DFT results

compound & space group & system & functional & remark & result \\
\hline
gaseous TaHCl4⁻ & - & doublet, anion of: tetrachlorohydridotantalum & ωB97X-D3(BJ) & - & Hirshfeld partial charge on tantalum 0.36 e; Hirshfeld partial charge on hydrogen -0.15 e; lowest Cl Hirshfeld atomic charge -0.36 e; most positive chlorine Hirshfeld atomic charge -0.25 e; Hirshfeld spin population ρ$_{spin}$(Ta) 0.81; Hirshfeld spin population ρ$_{spin}$(H) 0.01 \\
monoclinic HfO$_2$ & P2$_1$/c & vacancy-H pair (V$_{Hf}$–H$_{i}$), charge -1, at a 3-fold site of O, C1 symmetry, local vibrational mode: the 2nd highest of 3, shared by the defect's O and H & PBEsol at r2SCAN's lattice & its lab check passed, but had no case like this; the structure may be metastable in r2SCAN; the structure changed as it relaxed & harmonic vibrational wavenumber 898 cm⁻¹ \\
the reaction Hf(NH)Cl* → HfNCl* + H* on Hf/N-terminated HfN(100) & - & - & RPBE//rev-vdW-DF2 & the program warned about an electronic state; the barrier may be too low, as DFT didn't follow the whole path & E$_{TS}$ − E$_{IS}$, with the adsorbed reactant as initial state 1.16 eV \\
amorphous InGaZnO4 (cooled at 3 K/ps) & - & O atom (neighbours Ga at 1.79 Å (which has 3 O), Ga at 1.88 Å (5 O), In at 2.26 Å (6 O); 3.21 Å from the defect) at an O vacancy (charge +1; the missing O was bonded to 2 Ga and 2 Zn; nearest metals Ga at 1.8 Å, Zn at 2.0 Å, Zn at 2.3 Å, Ga at 2.4 Å and Ga at 3.6 Å) & LAK on r2SCAN geometries & not checked against measurements; a learned potential made the glass; this form is never the stable one in HSE06 & ¹⁷O isotropic hyperfine coupling constant -52.3 MHz; principal ¹⁷O HFCC (smallest in magnitude) -42.4 MHz; ¹⁷O hyperfine principal value (intermediate in magnitude) -42.7 MHz; largest-magnitude principal value of the ¹⁷O hyperfine tensor -71.9 MHz \\